First-principles data

diamond cubic elemental silicon [Fd3̄m], substitutional S impurity adjacent to a substitutional Se impurity, charge +1, spin 1/2, about C3v symmetry, nucleus: Si with 4 Si at 2.35 to 2.37 Å, 3.79 Å from the atom with the most spin, mean of 6 alike by hybrid DFT (HSE06) (remark: probably depends on the cell's size; sensitive to the k-mesh) → spin density integrated over the atom's Voronoi cell 0.009 electrons, integrated s spin density inside the atomic PAW sphere 0.001 electrons, p-projected spin magnetization within the atom's PAW sphere 0.001 electrons, integrated d spin density inside the atomic PAW sphere 0.001 electrons
clean InAs(110) surface, etch step *AsH + HF(g) → F (on 1 In) + *AsH-H (HF splitting its H-F bond; once the site has reacted with 1 HF), lateral cell size: 1.57 nm² by RPBE//r2SCAN+rVV10 (remark: not checked against measurements; a higher saddle may lie on the way; the saddle covers only a later part of the step) → ΔE‡ relative to the adsorbed reactants 1.15 eV, relative TS energy (separated reactants = 0) 0.49 eV
α-AlF₃(011̄2) carrying one AlF₃ adspecies, ligand transfer F* + GeCl4 → Cl* + GeFCl3, which hands Cl to the added Al atom (originally bonded to 5 F), in-plane supercell area: 1.92 nm2 by rev-vdW-DF2//r2SCAN+rVV10 (remark: not checked against measurements) → initial-state adsorption energy E_ads (negative values indicate binding) -0.54 eV, energy of the adsorbed product state with respect to the separated reactants 0.30 eV, energy of the separated products relative to the separated reactants, in the most stable surface configuration found 0.43 eV
the reaction EtCpH* → (EtCp)* + H* on Ni/Si-terminated NiSi(111) precovered with 1.9 (EtCp) per nm², 1.54 nm² cell, EtCpH: 1-ethylcyclopentadiene by RPBE//rev-vdW-DF2 (remark: the reactant is unbound in this method, so this means little) → reaction barrier measured from the adsorbed reactant 0.39 eV
NH₂ on the clean rutile SnO₂(110) surface, molecular adsorption, coverage 0.78 nm⁻² by ωB97M-V//r2SCAN+rVV10 (remark: not checked against measurements; depends on the slab's thickness) → binding energy to the surface (negative if bound) -1.69 eV
InGaZnO₄ (R3m) doped with titanium to 4.9×10²⁰ atoms/cm³ (4% of the indium sites), crystalline, Ga and Zn in distinct layers, ordered neutral dopants, lattice constants fixed at pristine r2SCAN values, SOC neglected by LAK on r2SCAN geometries (remark: not checked against measurements) → dopant scattering strength for electrons 0.80 eV from the band edge at scattering vector 0.50 Å⁻¹, as rms matrix element times cell volume 17 eV Å³
beta-gallium sesquioxide [C2/m], Mo incorporated on the Ga sublattice, 6-fold O-coordinated Ga site, mean distance 2.00 Å, total magnetic moment 1 μB for q = +2 and 2 μB for q = +1 by HSE06 + one-dimensional multiphonon theory (remark: the host also self-traps holes; other routes probably dominate; the repulsion is overstated; such values missed their lab check badly, and real capture can be far faster) → direct multiphonon-emission cross section for valence-band hole capture at room temperature, q = +1 3.5e-24 cm², direct multiphonon-emission cross section for valence-band hole capture at 450 K, q = +1 5.3e-23 cm², Cp (300 K, direct multiphonon capture, defect charge q = +1 before capture) 2.1e-17 cm³/s, thermal activation energy of σp near 300 K, hole capture by the defect in charge state +1 0.17 eV
single iridium atom on the (100) face of palladium by transition-state theory on PBEsol (remark: the same calculation in r2SCAN+rVV10 missed its lab check on barriers; the prefactor is assumed, and may be tenfold off) → rate constant kex(25 °C) per path for exchange with a surface atom 3.7e+06 s⁻¹, rate constant kex(100 °C) per path for exchange with a surface atom 5.5e+07 s⁻¹, rate constant kex(250 °C) per path for exchange with a surface atom 1.2e+09 s⁻¹, rate constant kex(400 °C) per path for exchange with a surface atom 6.7e+09 s⁻¹
In-Ga-Zn oxide (amorphous, 2:1:3 metal atomic ratio), In atom (bonded to 4 O and 1 H; to 4 O without the defect; 1.96 Å from the defect) at interstitial H (charge -1; as H on metal; nearest metals In at 1.9 Å, In at 2.0 Å, In at 3.0 Å, Zn at 3.5 Å and Zn at 3.6 Å) by DFT (r2SCAN) (remark: not checked against measurements; a learned potential made the glass; usually not the lowest form at this charge; includes a lasting rearrangement of the glass; without the cell's charged background, about 0.2 eV higher per unit of positive charge; with the core hole its sign may differ) → initial-state ΔBE(In 1s) vs. the In mean in the defect-free film 0.03 eV, In 1s binding energy shift in the initial-state approximation, relative to the same atom without the defect -0.24 eV
initially clean Al(110) surface with Cl at a coverage of 13.3 × 10¹⁴ cm⁻², recoil ejection of AlCl from the surface, kick along the outward normal to the group fragment of 1 Al and 1 Cl as a whole with ligands that it shared with its neighbours, which has 6 Al-Al and 1 Cl-Al bonds to the surface and whose Al lies 5.69 Å below the highest atom, 0.90 nm² cell at 0 K, one trajectory after a recoil of 6.039 eV, the departing fragment being the kicked atoms with any ligands that hung on them, less any that have broken away by r2SCAN molecular dynamics (remark: may be off, as the trajectory didn't conserve energy well) → restoring force acting on the outgoing fragment, t = 643.1 fs -0.65 eV/Å, restoring force acting on the outgoing fragment, t = 767.77 fs -1.29 eV/Å, restoring force acting on the outgoing fragment, t = 892.43 fs 0.13 eV/Å, restoring force acting on the outgoing fragment, t = 1013.2 fs -0.95 eV/Å, restoring force acting on the outgoing fragment, t = 1017.1 fs -0.96 eV/Å, restoring force acting on the outgoing fragment, t = 1032.68 fs -0.70 eV/Å
diamond(001)-2×1 with H on all other surface sites, reaction BH2* → BH* + H* (decomposition of an adsorbed fragment; the group's H moves to a surface C atom that is bonded to its site) at the two atoms of one dimer (C-BH2 and bare C), 1.01 nm² simulation cell by RPBE//r2SCAN+rVV10 (remark: r2SCAN+rVV10 missed its lab check on barriers; the surface rearranged as it relaxed) → forward activation energy 1.10 eV
aqueous-phase attack of the OH⁻ ion that cleaves the Si–N bond of SiF₃-N(SiH₃)₂ (a cluster representing silicon nitride), A-type (associative) path, +1 explicit H2O, 1 M etchant by PBE0-D3(BJ)/SMD//B3LYP-D4 (remark: this method missed its lab check; with so few waters the barrier may be far off; ωB97M-V's Si-N barriers are far below those from measured etch rates) → ΔG‡ at 25 °C (maximum rise in G from the reactants or any prior minimum) 86.2 kJ/mol, log10 k (Eyring, per bond, k in s⁻¹, 25 °C, 1 M etchant) -2.3
reaction Ni(dmap)2* → Ni(dmap)* + dmap* on Al/Ni-terminated NiAl(110) precovered with 7.3 CH3 per nm², 1.64 nm² cell, dmap: 1-dimethylamino-2-propoxide by optB88-vdW//rev-vdW-DF2 (remark: the same calculation in rev-vdW-DF2 missed its lab check on clean surfaces' barriers; the clean surface was searched harder than the layer; only an estimate, as no saddle converged; it binds differently on the clean surface; DFT didn't follow the whole path; the clean surface's value is doubtful) → change in transition-state energy from the clean surface, with both energies relative to the gas 2.53 eV
amorphous oxide of In and Zn in the atomic ratio 1:5, O atom (neighbours Zn at 1.90 Å (which has 3 O), Zn at 1.92 Å (3 O), Zn at 1.98 Å (4 O), Zn at 2.01 Å (4 O); 3.5 Å from the defect) at an O vacancy holding one H (charge +1; as H on metal; the missing O was bonded to 1 In and 3 Zn; nearest metals In at 2.0 Å, Zn at 2.1 Å, Zn at 2.3 Å, Zn at 3.1 Å and Zn at 3.2 Å) by LAK ΔSCF on r2SCAN geometries (remark: not checked against measurements; a learned potential made the glass; without the cell's charged background, about 0.2 eV higher per unit of positive charge) → XPS chemical shift ΔEb of the O 1s level relative to its mean in the defect-free film 0.60 eV
α-aluminum(III) oxide [R3̄c], Ge incorporated on the Al sublattice adjacent to Hf incorporated on the Al sublattice, most stable geometry for each charge state by hybrid DFT (HSE06) (remark: the supercell may bias an open shell's anisotropy; a charge isn't stable at this strain; not checked against measurements) → E_form(ε_biax = -2%) − E_form(ε_biax = 0), (001) plane, q = -1, EF = EV 1551 meV
clean (111) surface of iridium, band of the symmetric Ir-N stretch of N bonded to two C and two Ir (mixed with the motion of the slab's own bonds; one mode per cell) at the reacting site before the step NMe2* + H* → HNMe2 (earlier: HNMe2 dissociates at a bond to H), slab model with a cell area of 1.0 nm² by DFT (PBEsol) (remark: not checked against measurements) → per-cell infrared absorption intensity for light polarized normal to the surface 0.9 km/mol
the gas-phase protolysis Ti(N(CH3)2)3Cp + HCOOH → Ti(N(CH3)2)3(HCOO) + CpH by transition-state theory with Eckart tunneling on r2SCAN-D4//ωB97X-D3(BJ) (remark: the same calculation in ωB97M-V missed its lab check on rates; part of the path wasn't followed, so the barrier may be higher) → log10 of the high-pressure-limit rate constant (cm³ molecule⁻¹ s⁻¹) at 100 °C -21.0, log10 of the high-pressure-limit rate constant (cm³ molecule⁻¹ s⁻¹) at 200 °C -19.9, log10 of the high-pressure-limit rate constant (cm³ molecule⁻¹ s⁻¹) at 300 °C -19.0, log10 of the high-pressure-limit rate constant (cm³ molecule⁻¹ s⁻¹) at 400 °C -18.4
clean CoSi₂(111) surface with Si–Co–Si trilayer termination, C atom (bonded to 3 H and N; one of 4 alike) of intact adsorbed Hf(NEtMe)4, 0.91 nm⁻² coverage by PBEsol ΔSCF on r2SCAN+rVV10 geometries (remark: not checked against measurements) → core-level C 1s binding-energy shift (relative to C bonded to 3 H and N in gaseous Hf(NEtMe)4, a mean over 4 such atoms, after adding the adsorbate-free surface's work function) -0.19 eV
cubic yttrium sesquioxide [Ia3̄], Cu incorporated on the Y sublattice, Y sublattice position coordinated by 6 O atoms, mean separation 2.28 Å, total spin magnetization 1 μB (charge state +1), 2 μB (charge state 0), metastable state of the 0 defect by HISS (remark: such values missed their lab check) → Eem^vert (e⁻ capture, initial q = +1) 3.65 eV, vertical photoionization energy for electron emission from charge state 0 6.33 eV
MgZnO₂ (Pmc2₁) containing 6.6×10²⁰ cm⁻³ Nb dopants on Zn sites (Nb occupancy of 3.12% of the Zn sites), neutral dopants arranged periodically in an ordered alloy, fixed undoped r2SCAN cell, without spin-orbit interaction by DFT (r2SCAN) (remark: not checked against measurements) → dopant scattering strength for electrons 0.78 eV from the band edge at scattering vector 0.56 Å⁻¹, as rms matrix element times cell volume 62 eV Å³
second intermediate in the aqueous cleavage of the Ge-O bond of Ge(OH)3-OSiH3 (a cluster model of SiGe's oxide) by HF, no further explicit waters, etchant at 1 mol/L, associative path; at this point: adduct by ωB97M-V/SMD//B3LYP-D4 → Wiberg bond index (WBI) for the Ge-O bond to the departing group 0.25, partial charge on the central Ge from IAO population analysis 1.80 e, IAO partial charge of the leaving oxygen atom -0.83 e, WBI of the newly formed Ge–F bond 0.56
Al₃Os₂ [I4/mmm], N at a vacancy of Os near Os on Al's site, replacing one 2a Al atom by RPBE (remark: not checked against measurements; it's magnetic in only some functionals) → relative formation energy versus the interstitial N–Al vacancy complex, vacancy on the 2an Al site -0.99 eV
the aqueous cleavage of the Hf-O bond of HfF3-OHf(OH)3 (a cluster model of HfO2) by OH⁻, 3 further explicit waters, etchant at 1 mol/L, hydrolysis by r2SCAN-D4/SMD//B3LYP-D4 (remark: this method missed its lab check; the change with temperature is unreliable; the metal has fewer neighbors than in many solids, so may react far more easily than its film; the metal may hold too few waters; ωB97M-V's barriers on metals are below measured ones; forms with a further bridge, which can be much lower, were left out) → log10 k (Eyring, per bond, k in s⁻¹, 80 °C, 1 M etchant) 3.6
clean (110) surface of molybdenum, band of the bend of CH bonded to two C and Mo (the lower in wavenumber of 2 such; one mode per cell) at the reacting site before the step C5H5* + H* → CpH (earlier: CpH dissociates at a bond to H), slab model with a cell area of 1.1 nm² by r2SCAN+rVV10 (remark: such values missed their lab check in r2SCAN+rVV10) → harm. freq. 678 cm-1